First-principles data

HSE06 hybrid DFT gives ruthenium hopping between interstitial positions in θ-Al₂O₃ [C2/m] (path: the lowest for long-range travel along one line, charge +1) (remark: the supercell may bias an open shell's anisotropy; a doubtful electronic state; not checked against measurements) a lowest principal value of the migration dipole tensor, P_saddle − ⟨P_ground⟩ with the ground state averaged over its orientations (positive when it dilates the lattice) of 0.5 eV, a ΔP2 (ΔP1 ≤ ΔP2 ≤ ΔP3), principal values of the saddle-point elastic dipole minus the orientation-averaged ground-state dipole, positive = expansive of 3.3 eV and a maximum eigenvalue of the elastic dipole difference P_saddle − ⟨Pgs⟩, with ⟨ ⟩ the average over orientations (positive = expansive) of 5.1 eV.